DFT results

Crystal & Space group & Case & Theory & Result \\
\hline
TaV3C2 & Imma & (211) surface & DFT-r2SCAN & work function 3.54 eV \\
Si$_{4}$SeS$_{3}$ & P-1, #2 & - & r2SCAN+D4 & ΔE$_{vac}$ across an isolated layer 0.04 eV \\